DFT results

AbA-BcB-AbA-BcB-CaC-BcB-stacked 6L MoS₂, stacking listed bottom to top, anions in uppercase by rev-vdW-DF2 with spin-orbit coupling (remark: not checked against measurements) => VBM weight on layer 6 from the bottom 9 %, E_CBM(0.56 Γ→K) − E_vac (top side) -4.629 eV, projected weight of the lowest-energy conduction band state on layer 1 from the bottom 10 %, projected weight of the lowest-energy conduction band state on layer 2 from the bottom 22 %, projected weight of the lowest-energy conduction band state on layer 3 from the bottom 38 %, projected weight of the lowest-energy conduction band state on layer 4 from the bottom 21 %
tantalum diboride (P6/mmm, #191), rhenium diffusion by exchange with a vacancy, substituting for Ta, as a complex with a vacant Ta site by r2SCAN meta-GGA => Bader atomic charge of rhenium in the transition-state configuration 0.18 e, local magnetic moment on Re in the transition state 0 μB, saddle-point relaxation volume 3.9 Å3, minimum Re-B distance at the transition state 2.16 Å, minimum Re-Ta distance at the transition state 2.58 Å
Nb4N3 (I4/mmm), interstitial Cr by PBEsol on r²SCAN geometries (remark: not checked against measurements) => solution energy of Cr relative to bulk Cr 4.89 eV
bare Ta(110), O atom (bonded to 3 Ta of the surface; one of 2 alike) of reacted O2 (split into 2 × O (on Ta)), coverage 0.81 per nm² by RPBE ΔSCF on r²SCAN+rVV10 geometries (remark: other products may be lower) => O 1s core-level binding energy relative to EF (calibrated against one experimental peak) 530.62 eV